Simulation summary

- Ga3Pt5 [Cmmm], r2SCAN structure, axes c < a < b: r2SCAN (remark: the lattice has imaginary phonons at 295 K in one or more functionals) ballistic conductance per unit area across the (111) plane 0.527 ×10¹⁵ S/m²
- KHg2-type Al2Sr, r2SCAN structure, axes a < c < b: r²SCAN with spin–orbit coupling ballistic conductance per unit area across the (111) plane 0.158 ×10¹⁵ S/m²
- L12 Cu3Au [Pm-3m]: r2SCAN (remark: not checked against measurements) ballistic conductance per unit area across the (001) plane 0.783 ×10¹⁵ S/m², ballistic conductance per unit area across the (110) plane 0.834 ×10¹⁵ S/m², ballistic conductance per unit area across the (111) plane 0.831 ×10¹⁵ S/m², orientation-averaged ballistic conductance per unit area 0.814 ×10¹⁵ S/m²
- δ-TaN [Fm-3m], r2SCAN structure: r2SCAN (remark: the lattice has imaginary phonons at 295 K in one or more functionals) ballistic conductance per unit area across the (001) plane 1.48 ×10¹⁵ S/m², ballistic conductance per unit area across the (110) plane 1.65 ×10¹⁵ S/m², ballistic conductance per unit area across the (111) plane 1.68 ×10¹⁵ S/m²
- D023-Ga3Zr [I4/mmm], r2SCAN structure: HSE06 ballistic conductance per unit area across the (001) plane 0.288 ×10¹⁵ S/m², ballistic conductance per unit area across the (100) plane 0.452 ×10¹⁵ S/m², ballistic conductance per unit area across the (110) plane 0.457 ×10¹⁵ S/m², ballistic conductance per unit area across the (101) plane 0.449 ×10¹⁵ S/m², ballistic conductance per unit area across the (111) plane 0.454 ×10¹⁵ S/m²
- Zn5Ba [Cmcm], r2SCAN structure, axes c < b < a: r²SCAN with spin–orbit coupling ballistic conductance per unit area across the (111) plane 0.414 ×10¹⁵ S/m²
- Al2Sr3Si2 [Immm], r2SCAN structure, axes a < b < c: PBEsol ballistic conductance per unit area across the (001) plane 0.0600 ×10¹⁵ S/m², ballistic conductance per unit area across the (100) plane 0.262 ×10¹⁵ S/m², ballistic conductance per unit area across the (010) plane 0.186 ×10¹⁵ S/m², ballistic conductance per unit area across the (110) plane 0.246 ×10¹⁵ S/m², ballistic conductance per unit area across the (101) plane 0.257 ×10¹⁵ S/m², ballistic conductance per unit area across the (011) plane 0.182 ×10¹⁵ S/m²
- Sn2Mg2Ba [P4/nmm], r2SCAN structure: HSE06 ballistic conductance per unit area across the (001) plane 0.0279 ×10¹⁵ S/m², ballistic conductance per unit area across the (100) plane 0.193 ×10¹⁵ S/m², ballistic conductance per unit area across the (110) plane 0.183 ×10¹⁵ S/m², ballistic conductance per unit area across the (101) plane 0.189 ×10¹⁵ S/m², ballistic conductance per unit area across the (111) plane 0.181 ×10¹⁵ S/m²
- YNiGa [Pnma], r2SCAN structure, axes b < a < c: HSE06 ballistic conductance per unit area across the (111) plane 0.490 ×10¹⁵ S/m²
- Os2LuSi2 [I4/mmm], r2SCAN structure: r2SCAN ballistic conductance per unit area across the (001) plane 0.688 ×10¹⁵ S/m², ballistic conductance per unit area across the (100) plane 0.596 ×10¹⁵ S/m², ballistic conductance per unit area across the (110) plane 0.565 ×10¹⁵ S/m², ballistic conductance per unit area across the (101) plane 0.621 ×10¹⁵ S/m², ballistic conductance per unit area across the (111) plane 0.574 ×10¹⁵ S/m²
- Zr5Al3C [P63/mcm], r2SCAN structure: r2SCAN ballistic conductance per unit area across the (0001) plane 0.777 ×10¹⁵ S/m², ballistic conductance per unit area across the (10-10) plane 0.248 ×10¹⁵ S/m², ballistic conductance per unit area across the (11-20) plane 0.249 ×10¹⁵ S/m², ballistic conductance per unit area across the (10-11) plane 0.631 ×10¹⁵ S/m²
- Ga2PdLi [Fm-3m], r2SCAN structure: LAK ballistic conductance per unit area across the (001) plane 0.637 ×10¹⁵ S/m², ballistic conductance per unit area across the (110) plane 0.655 ×10¹⁵ S/m², ballistic conductance per unit area across the (111) plane 0.687 ×10¹⁵ S/m²